Simulation summary

According to PBEsol, Ni2CuSn [Ama2] (biaxially strained by -1.2% in the (001) plane) has a calculated E_gap of 0.00 eV.
According to GW (G0W0@PBEsol), MoSeTe [R3m] (biaxially strained by -1.2% in the (0001) plane) has a calculated E_gap of 0.90 eV.
According to r²SCAN+rVV10, Sn2Ge2SeTe3 [Pm] (biaxially strained by +0.5% in the (001) plane) has a calculated E_gap of 0.55 eV.
At the PBE level, In2GaAlO6 [R3] (+2% uniaxial strain along [0001]) shows a calculated E_gap of 1.89 eV.